Computed values

At the SevenNet-0 (machine-learned potential) level, NbTa2N3 [P-6] shows a formation energy per atom of -0.95 eV atom⁻¹. Experimentally, SiO2 (P3221) has a formation enthalpy of -910.9 kJ/mol, or -3.147 eV/atom (low quartz (α-quartz), 298 K). At the PBEsol+D3 level, α-quartz SiO2 [P3221] shows a formation energy per atom of -2.85 eV atom⁻¹.